Calculated properties

Formula; Theory; Shortest bond from adsorbate Ti to surface N [Å]; Shortest bond from adsorbate Ti to surface Ti [Å]; Shortest bond from adsorbate C to surface Ti [Å]; Shortest bond from adsorbate Cl to surface Ti [Å]; Ti-C bond length within the adsorbate [Å]; C-H bond length within the adsorbate [Å]
Ti(CH2)Cl3 adsorbed on N/Ti-terminated TiN(100); rev-vdW-DF2; 1.97; 2.92; 2.22; 2.50; 2.02; 1.10